{"formula": "HfZrO4", "sg": "Cmmm", "xc": "DFT-r2SCAN", "remark": "doubtful: it includes the strain energy of another functional's geometry", "energy relative to the Pc structure [meV/atom]": 30.96}
{"formula": "tetragonal ErNbO4", "sg": "I-4m2", "xc": "DFT-PBE", "lattice constant a [Å]": 4.023, "lattice constant c [Å]": 11.03, "density [g/cm³]": 6.030, "mean distance to the nearest neighbour [Å]": 2.022}
{"formula": "monoclinic TiIr3O8", "sg": "C2/m", "xc": "LAK", "density of states within about 0.4 eV of the Fermi level [states/eV per atom]": 0.403}
{"formula": "wurtzite ZnS", "experimental value": "band gap = 3.91 eV (2H, 2 K, gap at Gamma)", "xc": "GW (G0W0@PBE)", "calculated band gap [eV]": 3.43}
{"formula": "trigonal ordered CdSe0.5Te0.5", "sg": "P3m1", "xc": "r2SCAN+rVV10", "remark": "doubtful: it includes the strain energy of another functional's geometry", "formation energy [eV per atom]": -0.59}
{"formula": "orthorhombic LuTaO4", "sg": "Pnc2", "xc": "r2SCAN+rVV10", "remark": "doubtful: it relaxed to a cell whose proportions differ from the given one's by over 8%", "lowest optical phonon at the zone centre (negative if imaginary) [cm⁻¹]": 61.33}
{"formula": "monoclinic BaSrTi2O6", "sg": "Pm", "xc": "DFT-PBEsol", "electron effective mass [electron masses]": 0.64}
{"formula": "W4SeS7", "sg": "Cm", "xc": "PBE+D3(BJ)", "volume [Å³ per atom]": 17.7}
{"formula": "KTl2CrO3", "sg": "Pnma", "xc": "PBE+U", "formation energy [eV per atom]": -1.32}
{"formula": "trigonal HgCd3S3Se", "sg": "P3m1", "xc": "HSE06@PBE", "calculated band gap [eV]": 0.86}
{"formula": "orthorhombic Co2NiSi6", "sg": "Immm", "case": "pressure: 20 GPa", "xc": "DFT-PBE", "lattice constant a [Å]": 3.683, "lattice constant b [Å]": 5.210, "lattice constant c [Å]": 11.04, "density [g/cm³]": 5.412, "mean distance to the nearest neighbour [Å]": 2.247, "shortest distance from Ni to its first shell of neighbours [Å]": 2.264}
{"formula": "orthorhombic MgHfZr2", "sg": "Pmm2", "case": "pressure: 6 GPa", "xc": "DFT-PBEsol", "density of states within about 0.2 eV of the Fermi level [states/eV per atom]": 1.058}